Calculated properties

1. Sr<sub>4</sub>CdO<sub>5</sub>(130) (I4/m): r2SCAN surface energy 0.6 J/m2